According to r2SCAN, a neutral vacancy on the Pd sublattice (V$_{\mathrm{Pd}}$) in Pd$_{5}$Tl$_{3}$ in Pmma, no. 51 has a change of the net moment by a vacancy of 0.00 μB.

According to r2SCAN, a neutral vacancy on the N sublattice (V$_{\mathrm{N}}$) in Zr$_{36}$Cd$_{18}$N$_{19}$ in P3m1, no. 156 has a change of the net moment by a vacancy of 0.00 μB.

According to r2SCAN, a neutral Cu vacancy in Cu8Ni4Fe3AlS16 in P-4 has a change of the net moment by a vacancy of 0.02 μB.

According to r2SCAN+rVV10, a neutral O vacancy in Ba2PdGeO6 in Fm-3m has a change of the net moment by a vacancy of 0.00 μB.

According to r2SCAN, a neutral vacancy on the O sublattice (V$_{\mathrm{O}}$) in Sr$_{5}$La$_{3}$Ru$_{4}$Ta$_{4}$O$_{24}$ in P1, no. 1 has a change of the net moment by a vacancy of -0.14 μB.

At the r2SCAN+rVV10 level, a neutral vacancy on the Ag sublattice (V$_{\mathrm{Ag}}$) in Li$_{5}$Tl$_{4}$Ag$_{4}$Zn$_{2}$In$_{5}$S$_{20}$ in I-4, no. 82 shows a change of the net moment by a vacancy of 0.00 μB.

According to r2SCAN+U, a neutral vacancy on the O sublattice (V$_{\mathrm{O}}$) in Hg$_{4}$Ti$_{6}$Ta$_{4}$O$_{25}$ in P-1, no. 2 has a change of the net moment by a vacancy of 0.00 μB.

According to r2SCAN, a neutral vacancy on the Al sublattice (V$_{\mathrm{Al}}$) in Lu$_{3}$AlO$_{6}$ in R-3, no. 148 has a change of the net moment by a vacancy of 3 μB.

At the r2SCAN+rVV10 level, a neutral vacancy on the Te sublattice (V$_{\mathrm{Te}}$) in Bi$_{2}$Mg$_{8}$Te$_{5}$ in I-4m2, no. 119 shows a change of the net moment by a vacancy of 0.00 μB.

According to r2SCAN+rVV10, a neutral vacancy on the Te sublattice (V$_{\mathrm{Te}}$) in Ba$_{4}$As$_{2}$Te in Cc, no. 9 has a change of the net moment by a vacancy of 0.00 μB.

At the r2SCAN+rVV10 level, a neutral vacancy on the Se sublattice (V$_{\mathrm{Se}}$) in Sc$_{2}$Se$_{3}$ in Ia-3, no. 206 shows a change of the net moment by a vacancy of 0.86 μB.

At the r2SCAN+U level, a neutral vacancy on the O sublattice (V$_{\mathrm{O}}$) in NaCa$_{5}$Cr$_{4}$Si$_{5}$O$_{20}$(AsO$_{4}$) in I-4c2, no. 120 shows a change of the net moment by a vacancy of 0.00 μB.

At the r2SCAN level, a neutral vacancy on the Cd sublattice (V$_{\mathrm{Cd}}$) in BaMgCdTe$_{3}$ in Cmcm, no. 63 shows a change of the net moment by a vacancy of 0.00 μB.

At the r2SCAN level, a neutral vacancy on the C sublattice (V$_{\mathrm{C}}$) in ZrNb$_{2}$C$_{2}$ in Immm, no. 71 shows a change of the net moment by a vacancy of 0.00 μB.

At the r2SCAN level, a neutral vacancy on the O sublattice (V$_{\mathrm{O}}$) in Sr$_{2}$HfTiO$_{6}$ in P2$_{1}$/c, no. 14 shows a change of the net moment by a vacancy of 0.00 μB.

According to r2SCAN+rVV10, a neutral vacancy on the Se sublattice (V$_{\mathrm{Se}}$) in Ag$_{2}$CdSiTe$_{3}$Se in Cm, no. 8 has a change of the net moment by a vacancy of 0.00 μB.

At the r2SCAN+U level, a neutral vacancy on the O sublattice (V$_{\mathrm{O}}$) in TlTiTaO$_{6}$ in P2$_{1}$/c, no. 14 shows a change of the net moment by a vacancy of 0.00 μB.

According to r2SCAN+rVV10, a neutral vacancy on the Cd sublattice (V$_{\mathrm{Cd}}$) in CuCd$_{2}$InSe$_{4}$ in I-42m, no. 121 has a change of the net moment by a vacancy of 0.00 μB.

At the r2SCAN level, a neutral vacancy on the Cu sublattice (V$_{\mathrm{Cu}}$) in CuSi$_{4}$P$_{3}$ in Cm, no. 8 shows a change of the net moment by a vacancy of 0.00 μB.

According to r2SCAN+rVV10, a neutral vacancy on the Po sublattice (V$_{\mathrm{Po}}$) in Na$_{2}$Ba$_{3}$HgPo$_{2}$Te$_{2}$ in R-3m, no. 166 has a change of the net moment by a vacancy of 0.00 μB.

At the r2SCAN+rVV10 level, a neutral Zn vacancy in Mg2Zn16P6Se9 in C222 shows a change of the net moment by a vacancy of 0.00 μB.

At the r2SCAN level, a neutral O vacancy in Ag3Nb4O12 in R3 shows a change of the net moment by a vacancy of -2.43 μB.

At the r2SCAN level, a neutral vacancy on the Ni sublattice (V$_{\mathrm{Ni}}$) in TaNiPd$_{2}$ in I4/mmm, no. 139 shows a change of the net moment by a vacancy of 0.00 μB.

At the r2SCAN level, a neutral Ba vacancy in BaSO4 in Pnma shows a change of the net moment by a vacancy of 2 μB.

According to r2SCAN, a neutral vacancy on the N sublattice (V$_{\mathrm{N}}$) in TiB$_{4}$O$_{2}$N$_{4}$ in P-1, no. 2 has a change of the net moment by a vacancy of 0.00 μB.

According to r2SCAN, a neutral vacancy on the N sublattice (V$_{\mathrm{N}}$) in AgMg$_{19}$Ge$_{20}$N$_{40}$ in P1, no. 1 has a change of the net moment by a vacancy of -1 μB.

According to r2SCAN+rVV10, a neutral vacancy on the Al sublattice (V$_{\mathrm{Al}}$) in Al$_{2}$SnTe in I-42d, no. 122 has a change of the net moment by a vacancy of 0.00 μB.

According to r2SCAN, a neutral N vacancy in Eu4Hf13N21 in C2/m has a change of the net moment by a vacancy of 2.51 μB.

According to r2SCAN, a neutral vacancy on the Ir sublattice (V$_{\mathrm{Ir}}$) in Ir$_{2}$Ga in Pnma, no. 62 has a change of the net moment by a vacancy of 0.00 μB.

According to r2SCAN, a neutral N vacancy in Hf3N4 in Imma has a change of the net moment by a vacancy of 0.00 μB.

According to r2SCAN, a neutral vacancy on the N sublattice (V$_{\mathrm{N}}$) in Zr$_{5}$Nb$_{3}$N$_{8}$ in Im-3m, no. 229 has a change of the net moment by a vacancy of 0.00 μB.

According to r2SCAN+rVV10, a neutral O vacancy in SrBe4SnO7 in P63mc has a change of the net moment by a vacancy of 0.00 μB.